Simulation summary

[LAK on r2SCAN geometries] amorphous InGaZnO₄, O atom (bonded to 1 Ga and 3 Zn; to 1 In, 1 Ga and 3 Zn without the defect; 3.18 Å from the defect) at an O vacancy (charge 0; the missing O was bonded to 1 Ga and 3 Zn; nearest metals Zn at 1.7 Å, Zn at 1.8 Å, Ga at 1.8 Å, Zn at 2.6 Å and In at 3.4 Å) (remark: such values missed their lab check; a learned potential made the glass; the sign means little, as η is near 1): ¹⁷O QCC (C_Q) = -2.30 MHz